First-principles data

DFT (r2SCAN) run on amorphous InGaZnO4, Zn atom (bonded to 4 O; 3.13 Å from the defect) at an O vacancy (charge +2; the missing O was bonded to 2 In and 1 Zn; nearest metals Zn at 2.0 Å, In at 2.1 Å, In at 2.3 Å, Zn at 2.7 Å and Zn at 3.1 Å) (remark: such values missed their lab check; a learned potential made the glass) finished: ⁶⁷Zn quadrupolar coupling constant C_Q = -35.5 MHz, EFG asymmetry parameter η = 0.29
scalar-relativistic r²SCAN run on an isolated pair of neutral Mo and Tc atoms, lowest electronic state found, the interaction energy over the bare nuclei's repulsion (remark: not checked against measurements; r2SCAN's free Tc atom has a configuration that isn't the lowest in CCSD(T)) finished: screening function of the repulsive pair potential at 1.6 Å = 0.000142, screening function of the repulsive pair potential at 1.8 Å = -0.000146, screening function of the repulsive pair potential at 2 Å = -0.000213
ωB97X-D3(BJ) run on gaseous Ga(OSiH3)⁺, doublet, cation of: (siloxo)gallium finished: zero-point vibrational energy = 0.789 eV, lowest harmonic frequency = 48 1/cm, ω_max (harmonic) = 2321 1/cm
LDA on rescaled PBEsol geometries run on tungsten (Im3̄m, no. 229), step edge parallel to [11̄1] between (110) terraces, vicinal model: unreconstructed (4 3 1̄), single-height steps, terrace width = 9.0 Å (remark: the same calculation in r2SCAN+rVV10 missed its lab check) finished: step energy per repeat unit along the edge = 548 meV, step energy per unit length = 201.2 meV/Å
RPBE-D3//r²SCAN+rVV10 run on SiHCl₃ on a suspended single layer of MoS₂, molecular adsorption, coverage 0.72 nm⁻² (remark: not checked against measurements) finished: energy of adsorption, negative when adsorption is favorable = -0.40 eV
ωB97M-V//ωB97X-D3(BJ) run on gas-phase dissociative electron attachment e⁻ + PhCHO → Ph + HCO⁻, parent molecule: benzaldehyde (remark: not checked against measurements) finished: thermodynamic energy threshold E_thr at 0 K = 3.87 eV
r²SCAN+rVV10 run on wurtzite GaN co-doped with Mg (16.7% of cation sites) and Ti (16.7% of cation sites), fully relaxed, single Ga₃₂Mg₈Ti₈N₄₈ SQS finished: average Bader charge of Ga = 1.65 e, average Bader charge of Mg = 1.70 e, average Bader charge of Ti = 2.04 e, average Bader charge of N = -1.73 e
r²SCAN-D4//ωB97X-D3(BJ) run on Ru(CO)₄ + Cl⁺ + 2e⁻ channel in the electron ionization of gas-phase RuCl(CO)₄ (remark: not checked against measurements) finished: thermodynamic energy threshold E_thr at 0 K = 15.91 eV
binary-encounter-Bethe (BEB) theory on Hartree-Fock orbitals with an ωB97M-V threshold run on gaseous AlEt2, name: diethylaluminium (remark: not checked against measurements) finished: total electron ionization (EI) cross-section maximum = 15.1 Å², position of the maximum in the electron ionisation cross-section = 66 eV
DFT (LDA) run on wurtzite-type ZnO with magnesium substituted on 33.3% of the cation sites, (0001)-oriented film at -1% biaxial strain, single Zn₃₂Mg₁₆O₄₈ special quasirandom structure, monodomain (remark: not checked against measurements) finished: elastic stiffness constant C11 = 217 GPa, elastic stiffness constant C12 = 133 GPa, elastic stiffness constant C13 = 118 GPa, elastic stiffness constant C33 = 230 GPa, elastic stiffness constant C44 = 39 GPa
RPBE ΔSCF on r²SCAN+rVV10 geometries run on distorted form of the adsorbate-free c-TaN(100) surface, Si atom (bonded to N and 3 C) of intact adsorbed SiMe3(NMe2), coverage = 0.65/nm2 (remark: its lab check passed, but had no case like this; the thin slab distorts; the surface is metastable, as it has a lower form; the slab is probably too thin, so it may be 0.4 eV off; at best metastable, as a reacted form is lower; the hole is probably overscreened in this small cell) finished: Si 2p3/2 core-electron binding energy (CEBE) from EF on a scale anchored to one measured line = 102.38 eV
rev-vdW-DF2 run on supported Ag4 cluster on the bare (101̄0) facet of ZnO in the wurtzite (B4) structure, putative global minimum, unreacted with the surface (remark: the same calculation in r2SCAN+rVV10 missed its lab check) finished: energy per atom to break the cluster up completely into isolated adatoms on the surface = 0.79 eV, dissociation energy for loss of one atom as an isolated adatom = 1.16 eV, E_form per atom (vs. bulk metal) = 0.83 eV, average binding energy per atom of the supported cluster, free-atom reference (positive = bound) = 1.94 eV, fragmentation energy into adsorbed clusters of 2 and 2 atoms = 0.28 eV